Computed values

Within r2SCAN, the tetragonal MnRhZn6(111) surface [No. 123] is found to have a surface energy of 1.32 J/m².
Within r2SCAN, the Ti3GaC2 MAX phase(10-11) surface is found to have a surface energy of 2.30 J/m².